First-principles data

Compound  Symmetry  Method  Remark  Formation energy referenced to the P42/mbc phases of SeO2 and TeO2 [meV per atom]
O8 Se3 Te1  No. 40  PBEsol+D3(BJ)  doubtful: it includes the strain energy of another functional's geometry  2.224